Simulation summary

F_O in a-InGaZnO4 (cooling rate 270 K/ps), fourfold O site in the pristine host, with Ga at 1.88 Å, In at 2.08 and 2.36 Å, and Zn at 2.28 Å | HISS (remark: a learned potential made the glass; not checked against measurements; one site in one model) | ΔE_rxn of O vacancy filling (½F2 reference, charge 0 → +1, E_F = E_C, negative when favored): -3.98 eV | ΔE_rxn of O vacancy filling (½F2 reference, charge +2 → +1, E_F = E_C, negative when favored): -5.01 eV
F on O's site in amorphous In-Ga-Zn oxide (In:Ga:Zn = 1:3:2), at an O site originally bonded to Ga at 1.87 Å, In at 2.07 Å, In at 2.07 Å | DD-PBE0 (remark: a learned potential made the glass; not checked against measurements; one site in one model) | ΔE_rxn of O vacancy filling (½F2 reference, charge 0 → +1, E_F = E_C, negative when favored): -3.27 eV | ΔE_rxn of O vacancy filling (½F2 reference, charge +2 → +1, E_F = E_C, negative when favored): -5.78 eV